First-principles data

We ran r2SCAN+rVV10 on HfNbRe2 (Fm-3m) and found that its shear modulus G is 114 GPa and its E-modulus is 297 GPa.